First-principles data

According to r²SCAN, Ti3MoAl8 (Amm2, #38) (uniaxial strain ∥ [100]: +1.5%, transverse dimensions constant) has a theoretical bandgap of 0.00 eV.
At the PBE+D3 level, Cd3SeTe2 (P3m1, #156) (pressurized to 1.5 GPa) shows a theoretical bandgap of 0.35 eV.
At the PBEsol level, CSi2 (P-3m1, #164) (-0.75% [11-20] uniaxial strain) shows a theoretical bandgap of 0.00 eV.
At the optB88-vdW level, HfMn6Sn6 (P6/mmm) shows a theoretical bandgap of 0.00 eV.
At the PBEsol0 level, SnSi2 (P3m1, #156) shows a theoretical bandgap of 1.12 eV.
According to HSE06@PBE, Cs3K3O2Br2 (Fmmm, #69) has a theoretical bandgap of 1.90 eV.
At the HSE06@PBE level, Ta2O5 (Cmmm, #65) ((001) biaxial strain, ε = -3%) shows a theoretical bandgap of 3.98 eV. Measurements on Ta2O5 (phase not stated) find a band gap of 4.0 eV (n-type).
At the r²SCAN level, alpha-V2O5 ((100) biaxial strain, ε = +3%) shows a theoretical bandgap of 2.23 eV. Experimentally, unstrained V2O5 (Pmmn) has a band gap of 2.3 eV.
According to PBE, W3MoO12 (P4, #75) ((001) biaxial strain, ε = +1.5%) has a theoretical bandgap of 0.20 eV.
According to HSE06, TiWCN (P3m1, #156) (-3% [0001] uniaxial strain) has a theoretical bandgap of 0.00 eV.
According to PBE, TiSi2C3 (P3m1) (-1.5% biaxial strain in the (0001) plane) has a theoretical bandgap of 1.11 eV.
According to PBE, cubic Ti3Sb has a theoretical bandgap of 0.00 eV. In the lab, it shows a band gap of 0 eV (A15, a metal, no gap).
According to HSE06@PBE, a two-dimensional crystal of Sb2Te2Se (biaxially strained in plane by +4%) has a theoretical bandgap of 0.98 eV.
According to LDA (VWN), CdAlTlTe4 (I-4, #82) has a theoretical bandgap of 0.48 eV.
According to HSE06, Al3GaAs4 (P-43m) (+4.5% biaxial strain in the (111) plane, other dimensions held) has a theoretical bandgap of 1.24 eV. Measurements on unstrained Ga0.25Al0.75As (alloy, F-43m) find a band gap of 2.0 eV (300 K, indirect, Schottky barrier photoresponse).
According to HSE06@PBE, AlAs ((001) biaxial strain, ε = -1%) has a theoretical bandgap of 2.06 eV. When unstrained AlAs (F-43m) is measured, the band gap is 2.16 eV (298 K).
According to RPBE, SnSi7 (R3, #146) has a theoretical bandgap of 0.00 eV.
At the GW (G₀W₀@PBE) level, InPS2Te2 (C2) shows a theoretical bandgap of 0.81 eV.
According to WC, K2SbNbO6 (P4/mmm) has a theoretical bandgap of 0.27 eV.
At the HSE06@PBE level, Li2NbBiO6 (R3, #146) shows a theoretical bandgap of 3.02 eV.
According to PBE, GeSiO4 (Cmmm, #65) (+1% [100] uniaxial strain) has a theoretical bandgap of 2.65 eV.
According to PBEsol+D3, Bi2SbTe3 (P3m1, #156) (+2.4% [1-100] uniaxial strain) has a theoretical bandgap of 0.00 eV.
At the PBEsol level, NbTi3Si3Ge (Pm, #6) shows a theoretical bandgap of 0.00 eV.
At the PBE+D3 level, In5GaN6 (P31m, #157) (remark: doubtful: the gap is so narrow that the bands may be crossed or inverted) shows a theoretical bandgap of 0.12 eV.